Computed values

formula  case  theory  remark  result
amorphous HfO2 surface bearing 6.7 OH groups per nm²  tetrakis(dimethylamido)hafnium adsorbed on a full inhibitor layer of methanethiol (bound by MeSH + OH* → CH3S* + H2O; 3.3 per nm²), 1.19 nm² cell, gas at 10 Pa  transition-state theory on rev-vdW-DF2//r²SCAN+rVV10  not checked against measurements; one patch of a glass that a learned potential made; with estimated vibrations  base-10 logarithm of the equilibrium fractional coverage of the intact adsorbate at 250 °C, without reactions -14.4
alpha-Al2O3  C_Al-V_Al, charge +3, spin 5/2, about C1 symmetry  DD-PBE0 on HSE06 geometries  -  total spin population on the Al atoms -0.10 electrons; total spin population on the C atoms 0.00 electrons; total spin population on the O atoms 5.09 electrons